First-principles data

SrMnAs (P4/nmm)
functional: r2SCAN+D3(BJ)
remark: not the ground state; doubtful: it relaxed to a cell whose proportions differ from the given one's by over 8%
elastic constant C13: 18.29 GPa
elastic constant C33: 13.64 GPa
elastic constant C44: 20.21 GPa
largest on-site spin moment: 4.120 μB
VRH Poisson's ratio: 0.175
polycrystalline longitudinal sound velocity: 3.349 km/s

InGaAl2P4 (Pmm2)
functional: B3PW91
theoretical band gap Eg: 2.67 eV

NaCl-type GaTe, +4.5% [001]/[110] shear strain
functional: GGA-PBEsol
lowest zone-center optical phonon frequency (negative if imaginary): 83.35 cm^-1

HfSiO4 (I41/amd), +3% biaxial strain in the (001) plane, other dimensions held
functional: HSE
theoretical band gap Eg: 6.80 eV
experiment: unstrained HfSiO4 (amorphous): band gap = 6.0 eV

W₂Ga (Fmmm, No. 69)
functional: GGA-PBEsol
theoretical band gap Eg: 0.00 eV

KNaPb₂Br₆ (R3, No. 146)
functional: GGA-PBEsol
Debye temperature ΘD from the average sound velocity: 111.7 K

YSeCl (F4̄3m, No. 216)
functional: r²SCAN
electron effective mass: 0.75 m_0

MoSi₂C₃ (Imm2, No. 44)
functional: SevenNet-0 (machine-learned potential)
lowest zone-center optical phonon frequency (negative if imaginary): 139.4 cm^-1